According to a learned potential (on structures that it relaxed and DFT didn't), Li3Fe5O8 (P21/m) (ion: Li, by: vacancy, directions: 1) has an activation energy for lithium migration by the vacancy mechanism along the most favourable path, from a machine-learned interatomic potential of 0.24 eV.